First-principles data

Hg3AsSe3SI (P63mc), sheet, 3 layers by HSE06@PBE (remark: doubtful) -> electron affinity 3.73 eV
LaSnPb₂ (No. 123) by GGA-PBE -> volume 29.9 Å³ per atom
CuAu-type LiBi by PET-OMat-S (machine-learned potential) -> shear modulus (Hill average) 8.00 GPa, Young's modulus (Hill average) 22.27 GPa, elastic constant C11 70.10 GPa, elastic constant C12 31.79 GPa, elastic constant C13 16.63 GPa, elastic constant C33 49.40 GPa
SnGeSSe (P21/m) by rev-vdW-DF2 (remark: without LO-TO splitting) -> top optical phonon 268 cm⁻¹
Ba2ZnMoO6 (Fm-3m), N substituting for O, 1 in 24 by r²SCAN+D3(BJ) -> substitution energy 5.14 eV
Hf3ReS8 (P-6m2), Sb substituting for Hf (site 1 of 2), 1 in 9 by PBE+D3(BJ) -> density of states within about 0.4 eV of the Fermi level 0.307 states/eV per atom
cubic PbZrO₃ (No. 221) by GGA-PBEsol -> highest zone-centre vibration of the computed cell 836.1 cm⁻¹
Si₁₁PC₄ (No. 44) by DFT-LDA -> density of states within about 0.4 eV of the Fermi level 0.157 states/eV per atom
ordered Mo₀.₇₅W₀.₂₅SSe, 2D sheet by GGA-PBE (remark: doubtful) -> electron affinity 4.31 eV
Bi2Te2Se (R-3m), sheet, 3 layers by DFT-LDA -> electron affinity 4.97 eV
In2Al5AsSb3P3 (Cm) by GGA-PBEsol -> density 4.184 g/cm³, mean distance to the nearest neighbour 2.486 Å, lattice constant a 18.12 Å, lattice constant b 4.168 Å, lattice constant c 10.16 Å, β of the conventional cell 111.8 °
rock-salt TiN (Fm-3m), (110) surface, 13.5 Å film by GGA-PBEsol -> density of states within about 0.2 eV of the Fermi level 0.431 states/eV per atom
RuNiAl₂ (No. 225), Pt_{Ni} center, sublattice concentration 1/8 by MS2 (remark: doubtful: it includes the strain energy of another functional's geometry) -> substitution energy -0.94 eV
TiGeSi (No. 15), (001)-oriented surface, slab thickness = 6.5 Å by DFT-LDA -> density of states within about 0.2 eV of the Fermi level 0.955 states/eV per atom
CdZn2S3 (P3m1), As substituting for S (next to 1 Cd and 3 Zn), 8.33% As by DFT-LDA (remark: doubtful: the moment doesn't fit the electron count, so bands are partly filled on this k-mesh) -> net spin moment of the cell 0.555 μB, largest spin moment on one atom 0.225 μB
MgHf₂N₃I (No. 123), (110)-oriented surface, slab thickness = 9.0 Å by DFT-LDA (remark: doubtful: it includes the strain energy of another functional's geometry) -> surface energy 1.10 J/m²
Ga2PAs (P3m1), (11-20) surface, 3.9 Å film by HSE06@PBE -> calculated band gap 2.58 eV [experimental value: bulk GaP0.5As0.5 (alloy, F-43m): band gap = 2.05 eV]
4H-SiC (P63mc), neutral C interstitial, 72-atom cell by HSE06@PBE -> calculated gap between filled and empty levels 0.993 eV, net spin moment of the cell 1.996 μB, largest spin moment on one atom 0.219 μB
BiSb₃Te₆, 2D sheet by HSE -> electron affinity 4.09 eV
MoSeTe (No. 164), 2D sheet, 2 monolayers by PBE+D3(BJ) -> calculated band gap 0.57 eV
GaP by GFN1-xTB (tight binding) -> bulk modulus 69 GPa [experimental value: bulk modulus = 88.3 GPa]
NiAl₂ (No. 11), (010)-oriented surface, slab thickness = 5.6 Å by optB88-vdW -> work function 4.08 eV
ScSbSe₂Te (No. 160), 2D sheet, 1 monolayer by AM05 (remark: doubtful) -> electron affinity 4.75 eV
δ′-NbN, (10-10)-oriented surface, slab thickness = 7.7 Å by rev-vdW-DF2 -> density of states within about 0.2 eV of the Fermi level 0.469 states/eV per atom